DFT results

According to B3LYP, ordered In0.5Ga0.5Te0.5Se0.5 [Ima2, no. 46] (remark: doubtful: it includes the strain energy of another functional's geometry) has an energy of mixing from InGaSe2 and InGaTe2 in the I4/mcm structure of 8.830 meV/atom.